First-principles data

B1 PbTe | PBE0@PBE | theoretical smallest direct gap 1.701 eV; vs experiment: smallest direct gap = 0.32 eV (rocksalt, 300 K)
Ba2PI (R-3m, #166), (11-20) facet, 4.7 Å slab | HSE06 hybrid DFT | theoretical smallest direct gap 2.002 eV